Simulation summary

OFR2 gives the (001) BiCa2Na3O6 surface in Fddd (5.0 Å film) (remark: doubtful: it includes the strain energy of another functional's geometry) a surface energy of 1.08 J/m².

PBEsol+DMFT predicts that TaRhO4 in P2/c has a largest lasting moment of a d shell in the paramagnet of 0.010 μB and a largest instantaneous moment of a d shell of 0.995 μB.

hybrid DFT (HSE06) gives Si_Ge (q = 0) (6-fold site) in SnGe3Si2N8 in C2/m (28-atom cell) a calculated widest gap near the Fermi level of 3.081 eV and a calculated gap between filled and empty levels of 3.081 eV.

DFT (r2SCAN) predicts that Mo2W3Nb2 in R-3m has a density of states within about 0.4 eV of the Fermi level of 0.444 states/eV per atom.

r2SCAN+rVV10 gives Ru substituting for Ir in FeIr4Co3 in C2/m (1 in 16) a density of states within about 0.4 eV of the Fermi level of 1.206 states/eV per atom, a spin polarisation near the Fermi level of -4.95 %, a net spin moment of the cell of 43.91 μB and a largest spin moment on one atom of 3.154 μB.

PET-MAD-S 1.6+D3(BJ) (machine-learned potential) predicts that Br_Se (site 2 of 4) in SnHfS2Se2 in P3m1 (1 in 16) has a substitution energy of -0.76 eV.

DFT-PBEsol gives Te_P (q = 0) in La2PTe in R3m (28-atom cell, from the pure elements) a formation energy of 0.24 eV.

hybrid DFT (HSE06) predicts that HfTiNbN3 in P3m1 has a calculated band gap of 0.00 eV.

r2SCAN+SOC predicts that a neutral Si vacancy (next to 2 Hf, 6 Si and 4 Ti) in HfTi3Ni3Si5 in Pm (24-atom cell) has a density of states within about 0.4 eV of the Fermi level of 0.661 states/eV per atom.

hybrid DFT (HSE06) predicts that SnAg2STe2 in Cmc2_1 has a calculated smallest direct gap of 0.733 eV.

SCAN+rVV10 gives Sb_Sn in Sn2Si3C2Ge3 in C2 (1 in 6) (remark: doubtful: it includes the strain energy of another functional's geometry) a substitution energy of 0.60 eV.

DFT (r2SCAN) predicts that Ga_i (q = 0) in Al5GaIn2N8 in Cm (32-atom cell) has a largest shift of a host atom of 0.837 Å.

hybrid DFT (HSE06) gives Sr substituting for Ba in BaCoSi2 in Pmmn (1 in 8) (remark: doubtful: it includes the strain energy of another functional's geometry) a substitution energy of 0.08 eV.

hybrid DFT (HSE06) gives Sr_Ba in SnTiBa2O6 in Amm2 (1 in 6) a calculated widest gap near the Fermi level of 3.908 eV and a calculated gap between filled and empty levels of 3.908 eV.

MS1 gives the (010) surface of Pb4Cd2S3Se3 in C2/m (18.5 Å film) an ionization energy of 4.40 eV.

TM gives GaAlNiCoIr2Hf2 in I2_12_12_1 a density of states within about 0.4 eV of the Fermi level of 0.448 states/eV per atom, a spin polarisation near the Fermi level of 26.97 % and a largest spin moment on one atom of 1.205 μB.

r2SCANh+SOC predicts that Zn2HgMgSe4 in Cm has a calculated band gap of 1.70 eV.

DFT-PBEsol gives the (010) Al4Ni4CoTi surface in Cm (8.1 Å film) a work function of 4.73 eV.

BLYP gives Cl_O in Al2Zr3O in P4_132 (1 in 4) a density of states within about 0.4 eV of the Fermi level of 0.480 states/eV per atom.

hybrid DFT (HSE06) gives V_Se (q = 0) (site 2 of 4) in HgMgSe2 in P1 (32-atom cell) a calculated widest gap near the Fermi level of 1.884 eV and a calculated gap between filled and empty levels of 1.884 eV.

hybrid DFT (HSE06) predicts that MgZn5S2Se4 in Cm has a calculated widest gap near the Fermi level of 2.724 eV and a calculated gap between filled and empty levels of 2.724 eV.

DFT-PBEsol predicts that AlGa2AsSe3 in Cm has a bulk modulus of 41 GPa.

DFT (r2SCAN) predicts that a neutral Sc vacancy (site 2 of 2) in Sc3SeS2 in Immm (30-atom cell) has a density of states within about 0.4 eV of the Fermi level of 0.467 states/eV per atom.

DFT-PBEsol gives the (110) surface of Hf2AgCu in P4mm (7.0 Å film) a density of states within about 0.2 eV of the Fermi level of 0.779 states/eV per atom.

hybrid DFT (HSE06) predicts that Al3GaInSb5 in R3m has a formation energy of -0.25 eV per atom.

hybrid DFT (HSE06) gives Co_Li (site 2 of 5) in WLi4O5 in P-1 (1 in 16) (remark: doubtful: it includes the strain energy of another functional's geometry) a substitution energy of 2.67 eV.

DFT (r2SCAN) predicts that V_Ta (q = 0) in AlCoTa4 in P4/mcc (24-atom cell) has a density of states within about 0.4 eV of the Fermi level of 0.805 states/eV per atom.

r2SCAN+SOC gives Zn substituting for Mg in Mg2ScPd2 in P-3m1 (1 in 12) a density of states within about 0.4 eV of the Fermi level of 0.524 states/eV per atom.

r2SCAN+rVV10 gives Al_Si in PdCoSi in P4/nmm (1 in 8) a substitution energy of 0.43 eV.

BEEF-vdW predicts that MnFeCo20Ni2 in Amm2 (remark: doubtful: it includes the strain energy of another functional's geometry) has a formation energy of 0.06 eV per atom.

DFT-PBEsol predicts that Ga2V in Fddd has a volume of 16.6 Å³ per atom.

r2SCAN+D4+SOC gives In_Te (q = 0) (site 3 of 5) in a sheet of InSb5Se4Te5 (30-atom cell, from the pure elements) (remark: doubtful: it includes the strain energy of another functional's geometry) a formation energy of 1.48 eV.